| crystal | symmetry | system | theory | remark | result |
|---|---|---|---|---|---|
| monoclinic Co2GeSiTa2 | #6 | - | HISS | - | D(E) averaged from about 0.2 eV below to about 0.2 eV above EF 0.414 states/eV per atom |
| tetragonal CoNiPt6 | #123 | - | HISS | - | D(E) averaged from about 0.2 eV below to about 0.2 eV above EF 0.469 states/eV per atom; spin polarisation in the vicinity of the Fermi level 7.74 %; highest spin magnetic moment among all atomic sites 2.532 μ_B |
| tetragonal Pd3V2 | #139 | uniaxial strain ε = -1.5% along [110] | BLYP | - | D(E) averaged from about 0.2 eV below to about 0.2 eV above EF 1.047 states/eV per atom |
| cubic Ba2FeO6Pt | #225 | - | DFT-PBEsol | - | D(E) averaged from about 0.2 eV below to about 0.2 eV above EF 0.465 states/eV per atom; spin polarisation in the vicinity of the Fermi level -13.29 %; highest spin magnetic moment among all atomic sites 3.282 μ_B |
| Mn2FeGe | P4/mmm | - | DFT (r2SCAN) | doubtful: it relaxed to a cell whose proportions differ from the given one's by over 8% | D(E) averaged from about 0.2 eV below to about 0.2 eV above EF 0.435 states/eV per atom; ⟨vF⟩ 2.696 10⁵ m/s; spin polarisation in the vicinity of the Fermi level -22.68 %; highest spin magnetic moment among all atomic sites 3.104 μ_B |
| Ag4Pb | C2/m | - | DFT-PBEsol | doubtful: the cells may differ in a second way, such as a distortion that only some of them made, so their differences needn't come from the stated change | D(E) averaged from about 0.2 eV below to about 0.2 eV above EF 0.249 states/eV per atom |
| cubic In2Pu | #227 | - | DFT (r2SCAN) | - | D(E) averaged from about 0.2 eV below to about 0.2 eV above EF 1.516 states/eV per atom; spin polarisation in the vicinity of the Fermi level 71.24 %; highest spin magnetic moment among all atomic sites 5.530 μ_B |
| hexagonal C2Mn4PSe | #187 | - | r2SCAN+SOC | - | D(E) averaged from about 0.2 eV below to about 0.2 eV above EF 0.439 states/eV per atom; highest spin magnetic moment among all atomic sites 3.060 μ_B; maximum on-site orbital magnetic moment (absolute value) 0.014 μ_B |
| tetragonal Al5Cu3NiPt | #99 | - | r2SCAN-L | - | D(E) averaged from about 0.2 eV below to about 0.2 eV above EF 0.230 states/eV per atom |
| tetragonal Ta3V4 | #139 | - | hybrid DFT (HSE06) | - | D(E) averaged from about 0.2 eV below to about 0.2 eV above EF 1.158 states/eV per atom |
| tetragonal Al3Co2Pt | #123 | - | HSE12 | - | D(E) averaged from about 0.2 eV below to about 0.2 eV above EF 0.136 states/eV per atom |
| B2 WMo | Pm-3m | +2% biaxial strain in the (001) plane | DFT (r2SCAN) | - | D(E) averaged from about 0.2 eV below to about 0.2 eV above EF 0.490 states/eV per atom; ⟨vF⟩ 6.259 10⁵ m/s; strain energy per atom 21.25 meV atom⁻¹; direction-averaged in-plane stress σip (positive for tension) 10.88 GPa |
| hexagonal Al2AuNi3 | #191 | - | DFT-PBEsol | - | D(E) averaged from about 0.2 eV below to about 0.2 eV above EF 0.665 states/eV per atom |
| monoclinic Co2FeNi2Pt5 | #10 | - | DFT-PBEsol | - | D(E) averaged from about 0.2 eV below to about 0.2 eV above EF 1.075 states/eV per atom; spin polarisation in the vicinity of the Fermi level -54.81 %; polycrystalline shear modulus in the Voigt-Reuss-Hill approximation 113.7 GPa; VRH Young's modulus 295.9 GPa; highest spin magnetic moment among all atomic sites 2.979 μ_B; Poisson's ratio νH in the Hill approximation 0.301 |
| Rh5Al3 | Cmmm | - | r2SCAN+SOC | - | D(E) averaged from about 0.2 eV below to about 0.2 eV above EF 0.547 states/eV per atom |
| MnFeSe2 | P-4m2 | +3% uniaxial strain along [001], other dimensions held | DFT (LDA) | - | D(E) averaged from about 0.2 eV below to about 0.2 eV above EF 0.887 states/eV per atom; ⟨vF⟩ 2.356 10⁵ m/s; spin polarisation in the vicinity of the Fermi level 5.82 %; highest spin magnetic moment among all atomic sites 1.747 μ_B |
| A15 Ta | - | - | mBEEF | - | D(E) averaged from about 0.2 eV below to about 0.2 eV above EF 1.098 states/eV per atom |
| CaLaCu2Pb2 | P-3m1 | - | DFT (r2SCAN) | - | D(E) averaged from about 0.2 eV below to about 0.2 eV above EF 0.482 states/eV per atom |
| trigonal SeSiTa2Te | #156 | uniaxial strain ε = -2% along [1-100] | DFT (LDA) | - | D(E) averaged from about 0.2 eV below to about 0.2 eV above EF 0.269 states/eV per atom |
| tetragonal B2Co2Mg | #139 | - | hybrid DFT (HSE06) | - | D(E) averaged from about 0.2 eV below to about 0.2 eV above EF 0.120 states/eV per atom; polycrystalline shear modulus in the Voigt-Reuss-Hill approximation 116.5 GPa; VRH Young's modulus 288.6 GPa; C11 323.4 GPa; C12 127.9 GPa; C13 119.4 GPa |
| rhombohedral Co3CuW2 | #166 | using the Nb2Co3Cu cell parameters | DFT (LDA) | - | D(E) averaged from about 0.2 eV below to about 0.2 eV above EF 1.554 states/eV per atom; highest spin magnetic moment among all atomic sites 0.000 μ_B |
| tetragonal AlAsInSb | #123 | - | DFT-PBEsol | - | D(E) averaged from about 0.2 eV below to about 0.2 eV above EF 0.538 states/eV per atom; ⟨vF⟩ 7.405 10⁵ m/s |
| orthorhombic Co3FeGe | #63 | under an applied pressure of 6 GPa | vdW-DF2 | - | D(E) averaged from about 0.2 eV below to about 0.2 eV above EF 0.767 states/eV per atom; spin polarisation in the vicinity of the Fermi level -38.73 %; highest spin magnetic moment among all atomic sites 2.598 μ_B |
| rhombohedral Ag2AlCuSc4 | #166 | - | DFT (r2SCAN) | - | D(E) averaged from about 0.2 eV below to about 0.2 eV above EF 0.722 states/eV per atom; polycrystalline shear modulus in the Voigt-Reuss-Hill approximation 36.89 GPa; VRH Young's modulus 97.16 GPa; C11 147.2 GPa; C12 69.91 GPa; C13 48.99 GPa |
| orthorhombic AuPd3 | #65 | - | DFT (LDA) | - | D(E) averaged from about 0.2 eV below to about 0.2 eV above EF 1.490 states/eV per atom; ⟨vF⟩ 2.767 10⁵ m/s |
| In3As2Sb | Immm | - | DFT-PBEsol | - | D(E) averaged from about 0.2 eV below to about 0.2 eV above EF 0.533 states/eV per atom |
| tetragonal BCo | #141 | - | hybrid DFT (HSE06) | - | D(E) averaged from about 0.2 eV below to about 0.2 eV above EF 0.268 states/eV per atom; polycrystalline shear modulus in the Voigt-Reuss-Hill approximation 173.5 GPa; VRH Young's modulus 443.3 GPa; C11 514.4 GPa; C12 227.3 GPa; C13 213.8 GPa |
| monoclinic CrIr2 | #8 | - | DFT (LDA) | - | D(E) averaged from about 0.2 eV below to about 0.2 eV above EF 0.818 states/eV per atom |
| tetragonal Au3Hf5 | #123 | - | r2SCAN+rVV10 | - | D(E) averaged from about 0.2 eV below to about 0.2 eV above EF 0.632 states/eV per atom |
| Zr4B2SbS | P-6m2 | - | hybrid DFT (HSE06) | - | D(E) averaged from about 0.2 eV below to about 0.2 eV above EF 0.316 states/eV per atom |
| tetragonal ordered LuSe0.8S0.2 | #139 | - | AM05 | - | D(E) averaged from about 0.2 eV below to about 0.2 eV above EF 0.369 states/eV per atom |
| tetragonal Ru5Sc4Y | #123 | - | DFT (LDA) | doubtful | D(E) averaged from about 0.2 eV below to about 0.2 eV above EF 1.026 states/eV per atom |